* LaOs4Sb12 (Im-3), r2SCAN structure: LAK ⟨vF⟩ 2.63 ×10⁵ m/s
* ThCr2Si2-type ScCo₂Si₂, r2SCAN structure: r2SCAN ⟨vF⟩ 5.05 ×10⁵ m/s
* hexagonal zirconium cobalt arsenide (Zr₆CoAs₂) (P-62m, hexagonal), r2SCAN structure: r2SCAN + spin-orbit coupling ⟨vF⟩ 3.29 ×10⁵ m/s
* orthorhombic lutetium platinum silicide (LuPt₂Si) (Pnma, orthorhombic), r2SCAN structure, axes c < b < a: LAK ⟨vF⟩ 4.65 ×10⁵ m/s
* orthorhombic intermetallic Sr₃In₄Pb (Cmcm, orthorhombic), r2SCAN structure, axes a < b < c: HSE06 ⟨vF⟩ 5.69 ×10⁵ m/s
* tetragonal barium copper arsenide (BaCu₆As₂) (P4/mmm, tetragonal), r2SCAN structure: r2SCAN + spin-orbit coupling ⟨vF⟩ 6.86 ×10⁵ m/s
* B2 ScZn (Pm-3m), r2SCAN structure: PBEsol ⟨vF⟩ 4.16 ×10⁵ m/s
* rhombohedral strontium nickel boride (SrNi₁₂B₆) (R-3m, rhombohedral), r2SCAN structure: LAK ⟨vF⟩ 3.00 ×10⁵ m/s